formula	case	method	remark	result
amorphous SiO₂ with 4.1×10¹⁴ OH/cm²	MoO2Cl2 adsorbed on a full inhibitor layer of benzotriazole (bound by benzotriazole + OH* → C6H4N3* + H2O; 2.1 per nm²), 1.45 nm² cell, gas at 10 Pa	transition-state theory on ωB97M-V//r2SCAN+rVV10	not checked against measurements; one patch of a glass that a learned potential made; the slab has a lower form; with estimated vibrations	log10 of the equilibrium fractional coverage by the intact molecule at 400 °C, ignoring reactions -5.3
bare Ru(0001)	dicarbonyl(methylcyclopentadienyl)(nitrosyl)molybdenum adsorbed, 1.01 nm² cell, gas at 10 Pa	transition-state theory on r2SCAN+rVV10	-	log10 of the equilibrium fractional coverage by the intact molecule at 250 °C, ignoring reactions 0.0
β-Si₃N₄(0001) surface terminated with 6.0 OH nm⁻² and 6.0 NH nm⁻²	tetrakis(tert-butoxo)hafnium adsorbed, 1.50 nm² cell, gas at 10 Pa	transition-state theory on HSE06-D3(BJ)//r2SCAN+rVV10	not checked against measurements; the slab has a lower form	log10 of the equilibrium fractional coverage by the intact molecule at 250 °C, ignoring reactions -7.8
bare TiN(100)	tetrakis(dimethylamido)hafnium adsorbed on a full inhibitor layer of butanethiol (bound by BuSH → C4H9S* + ½ H2; 5.6 per nm²), 1.78 nm² cell, gas at 10 Pa	transition-state theory on optB88-vdW//r2SCAN+rVV10	not checked against measurements; its electronic state is in doubt; the reference layer relaxed to a lower form; with estimated vibrations	log10 of the equilibrium fractional coverage by the intact molecule at 250 °C, ignoring reactions -9.0
amorphous Al₂O₃ with 7.2×10¹⁴ OH/cm²	MoO2Cl2 adsorbed on a full inhibitor layer of pyrrole (bound by pyrrole + OH* → C4H4N* + H2O; 2.7 per nm²), 1.11 nm² cell, gas at 10 Pa	transition-state theory on optB88-vdW//r2SCAN+rVV10	not checked against measurements; one patch of a glass that a learned potential made; the slab has a lower form; with estimated vibrations	log10 of the equilibrium fractional coverage by the intact molecule at 400 °C, ignoring reactions -4.8
bare W(110) surface	(cyclopentadienyl)tris(dimethylamido)hafnium adsorbed on a full inhibitor layer of ethanethiol (bound by EtSH → C2H5S* + ½ H2; 6.1 per nm²), 1.48 nm² cell, gas at 10 Pa	transition-state theory on r2SCAN+rVV10	not checked against measurements; with estimated vibrations	log10 of the equilibrium fractional coverage by the intact molecule at 250 °C, ignoring reactions -11.2
amorphous HfO₂ with 6.7×10¹⁴ OH/cm²	tetrakis(dimethylamido)hafnium adsorbed on a full inhibitor layer of (diethylamino)trimethylsilane (bound by SiMe3(NEt2) + H* → SiC3H9* + C4H11N; 2.5 per nm²), less one molecule per cell,, 1.19 nm² cell, gas at 10 Pa	transition-state theory on optB88-vdW//r2SCAN+rVV10	not checked against measurements; one patch of a glass that a learned potential made; with estimated vibrations	log10 of the equilibrium fractional coverage by the intact molecule at 250 °C, ignoring reactions -3.3